DFT-r2SCAN predicts that the recoil ejection of F from the surface of fluorinated bixbyite-type In2O3(111) with a bridging F density of 3.4 nm⁻² (F sitting 0.32 Å below the top atom, 3-fold coordinated to substrate In, kicked straight out along the normal, lateral cell area 1.78 nm², 0 K) has a ⟨d(F-In)⟩ to the surface before the kick of 2.32 Å, a q(F) of the kicked atom (Bader partitioning, before recoil) of -0.78 e and an average Bader charge on the bonded In neighbours prior to recoil of 1.97 e.